DFT results

According to HSE06-D3(BJ)//r²SCAN+rVV10, the etch step (*Si)GeH3 → *SiH + GeH2(g) (GeH2 leaving; once the site has reacted with 2 H2) on H/Si0.5Ge0.5(100)-(2×1) at a coverage of one H on each dimer atom (1.22 nm² cell, at the germanium atom that initially has bonds of 1.53, 1.53 and 1.54 Å to hydrogen and 2.39 Å to silicon and loses the 1.53 and 2.39 Å bonds) (remark: r2SCAN+rVV10 missed its lab check on barriers; a lower path may exist; one random arrangement of the alloy; the products lie above the transition state; the saddle covers only part of the step) has a kinetic barrier of 1.38 eV and an overall barrier height (greatest energy of any state above any preceding one, desorption steps included) of 2.17 eV.

At the PBEsol (partly with r²SCAN force constants) + T-matrix and Boltzmann transport level, a fluorine-on-phosphorus substitution in indium monophosphide (InP) (q = +2, F relaxed off-site, no electron–phonon scattering) (remark: the same calculation in r2SCAN missed its lab check on dopants that give free carriers; the defect's scattering is probably a little low; rough, as it's largely extrapolated to long waves; rough, as an atom is too loosely held to be harmonic) shows a lattice thermal conductivity (LTC) with 1 × 10^21 defects/cm^3 at room temperature of 3.80 W m⁻¹ K⁻¹.

According to LAK on r²SCAN geometries, antimony-doped Si3Ge (P-4m2) with [Sb_Si] = 1.5×10²¹ cm⁻³ (4.17% of that sublattice) (ordered alloy, periodic array of neutral dopants, site beside 2 Si and 2 Ge, at the undoped r2SCAN lattice, site symmetry mm2, no spin-orbit coupling) (remark: the same calculation in HSE06 missed its lab check; another form is close in energy, and other methods may prefer it; the sampled k-points may miss some valleys) has a conductivity effective mass of the undoped host with an equal electron concentration in jellium of 0.473 m_e and a bare plasma energy of the jellium-doped host at the same electron density of 2.10 eV.

According to r2SCAN, wurtzite Al0.67Sc0.33N in which Ca replaces 6.25% of the cations and 2.08% of the N sites are left vacant for charge compensation (zero stress, single Al29Sc16Ca3N47 SQS, monodomain state) (remark: the same calculation in r2SCAN+rVV10 missed its lab check) has a piezoelectric strain coefficient d33 of 21.8 pm/V, a piezoelectric strain coefficient d31 of -8.0 pm/V, a piezoelectric strain coefficient d15 of -3.3 pm/V and an effective piezoelectric coefficient d33,f of a clamped film along c of 12.19 pm/V.

At the r²SCAN+rVV10 level, the 180° domain wall on the (21-30) plane in wurtzite MgS (IDB*, kink density 1 per 2.5 cells, wall displacement via kink migration, ε_xx = ε_yy = -3% with z along the polar axis) shows a Mg mean bond length (domain interior) of 2.419 Å, a mean bond length of Mg at the wall of 2.412 Å and an average bond distance around Mg in the transition state of domain-wall migration of 2.407 Å.

At the PBEsol on HSE06 geometries level, a boron vacancy adjacent to a nitrogen vacancy in boron nitride (BN) (F-43m) (net charge +1, electron spin 1/2, roughly Cs local symmetry) shows a total spin population on the B atoms of 0.02 electrons and a total spin population on the N atoms of 0.98 electrons.

At the HSE06 level, a tantalum-on-cadmium substitution in cadmoselite (cadmium(II) selenide) (remark: spin-orbit coupling matters here, and is left out; less sure for a partly filled d or f shell) shows a transition level ε(2+/3+) measured from the VBM of 0.65 eV, a transition level ε(2+/3+) measured down from the CBM of 0.94 eV, a transition level ε(+/2+) measured from the VBM of 1.06 eV and a transition level ε(+/2+) measured down from the CBM of 0.53 eV.

At the DLPNO-CCSD(T)/CBS//B3LYP-D4 plus ωB97M-V/SMD solvation level, the aqueous reaction SiF3(OSi(OSiH3)3) + H3PO4 → SiF3(OP(O)(OH)2) + Si(OH)(OSiH3)3 (undissociated solutes at 1 mol L⁻¹ in pure water, no explicit solvent molecules) (remark: checked against only a few measurements) shows a reaction Gibbs energy Δ_rG at 25 °C of 19.5 kJ/mol.

According to HISS, interstitial O in amorphous InGaZnO4 (cooled at 270 K/ps) (at a site where it rests at charge 0 as a peroxide ion, with O bonded to Zn at 1.91 Å, Zn at 1.98 Å, and O bonded to Ga at 1.91 Å, Zn at 2.16 Å, Fermi level at the conduction band minimum, against ½O2) (remark: a learned potential made the glass; not checked against measurements, and a related check on crystals missed; one site in one model) has a formation energy at charge 0 of 0.49 eV and a formation energy at charge -2 of -2.52 eV.

At the r²SCAN+rVV10 level, lone aluminum atom on a free-standing one-layer 1H-MoS2 membrane with a top-side S vacancy dimer (remark: this method missed its lab check) shows an adsorption energy at the most stable site, relative to the isolated atom (positive = bound) of 2.95 eV, an E_TS − E_free atom for penetration through the sheet of -0.18 eV, an energy relative to bulk Al at its deepest site of 0.78 eV, an energy change on moving one Al atom from the bulk to the transition state for crossing the sheet of 3.56 eV, an energy at the global minimum site vs. adatom on the pristine sheet of -1.38 eV and an energy at the top of the pass-through path measured from the adatom state on the pristine monolayer of 1.40 eV.

According to LAK ΔSCF on r²SCAN geometries, an In atom (neighbours O at 2.08, 2.13, 2.15, 2.18 and 2.21 Å; H at 1.89 Å; nearest metal Zn at 3.13 Å; 1.89 Å from the defect) at an O vacancy holding one H (charge +1; as H on metal; the missing O was bonded to 4 In; nearest metals In at 2.2 Å, In at 2.3 Å, In at 2.5 Å, In at 2.7 Å and Zn at 2.9 Å) in amorphous In-Zn oxide (In:Zn = 5:1) (remark: not checked against measurements; a learned potential made the glass; without the cell's charged background, about 0.2 eV higher per unit of positive charge) has an In 3d BE shift vs. mean In BE of the defect-free film of -0.28 eV.

According to r²SCAN on r²SCAN+rVV10 geometries, a C atom (bonded to 3 H and C; one of 2 alike) of intact adsorbed tricarbonyl(2,3-dimethylbutadiene)ruthenium on Ru(0001), with a quarter layer of O in hcp hollows (2×2) (coverage 0.99 per nm²) (remark: at best metastable, as a reacted form is lower; the hole is probably overscreened in this small cell) has a final-state partial charge on C from Bader analysis, including the charge of the core hole of -1.12 e and an adsorbate's uptake of Bader electrons in response to core ionisation (overstates the charge transfer) of 0.72.

According to r²SCAN ΔSCF, a Ga atom (with a share of the trapped electrons; neighbours O at 1.83, 1.97 and 2.02 Å; nearest metal In at 2.64 Å; 2.2 Å from the defect) at an O vacancy holding one H (charge -1; as H on metal; the missing O was bonded to 1 In and 3 Ga; nearest metals Ga at 1.8 Å, Ga at 2.2 Å, In at 2.2 Å, Ga at 2.4 Å and Ga at 3.0 Å) in a-In–Ga–Zn–O with cation ratio In:Ga:Zn = 1:3:2 (remark: not checked against measurements; a learned potential made the glass; metals trap two of the electrons, and in HSE06 such forms are almost never as stable as charge +1; includes a lasting rearrangement of the glass; without the cell's charged background, about 0.2 eV higher per unit of positive charge) has a Ga 2p BE shift vs. mean Ga BE of the defect-free film of -0.41 eV.

At the r²SCAN+rVV10 level, wurtzite Zn0.67Mg0.33O with Ce on 4.17% of the cation sites and compensating vacancies on 4.17% of the cation sites (stress-free, one quasi-random Zn28Mg16Ce2O48 cell) (remark: not checked against measurements) shows a lattice constant a of 3.289 Å and a c lattice parameter of 5.055 Å.

At the scalar-relativistic CCSD(T) level, a two-atom system of uncharged Pt and Bi in free space (lowest-energy electronic solution found, head-on encounter, energy as E_CM) (remark: not checked against measurements) shows a minimum approach distance at an energy of 300 eV of 1.065 Å.

According to LAK ΔSCF on r²SCAN geometries, a Ti atom (bonded to 5 N at 1.93 to 2.15 Å; 2.2 Å from the defect's centre; 0.3 Å into the electrode from the electrode's outer plane) at an O vacancy (1.9 Å into the amorphous Al2O3 from the electrode's outer plane) in a stack of amorphous Al2O3 between TiN(001) electrodes with 5.2 more O per nm² (remark: atoms' shifts narrowly missed their lab check; one small model of the interface; the stack has a lower, rebuilt form) has a change in the same atom's Ti 2p binding energy on introducing the defect of -0.60 eV.